Task: estimate the DFT-PBE result for the MnCo (110) surface in Pm-3m (9.9 Å thick film).
Answer: D(E) averaged from about 0.2 eV below to about 0.2 eV above E_F 1.117 states/eV per atom, spin polarization ratio near the Fermi energy 38.71 % and highest spin magnetic moment among all atomic sites 3.116 μB

Q: What does DFT-r2SCAN give for the (100) surface of CoNiSi4 in Pmmn (3.8 Å film)?
A: The D(E) averaged from about 0.2 eV below to about 0.2 eV above E_F is 0.385 states/eV per atom.

Q: What does rSCAN give for a thin film exposing the (001) face of Ta2HfGe2Si4 (film thickness ~13 Å, plane indexed on the ordered lattice)?
A: The D(E) averaged from about 0.2 eV below to about 0.2 eV above E_F is 0.433 states/eV per atom.

Q: What does DFT-PBE give for the (010) surface of NbW3Ti2C6 in C2/m (9.2 Å film)?
A: The D(E) averaged from about 0.2 eV below to about 0.2 eV above E_F is 0.418 states/eV per atom.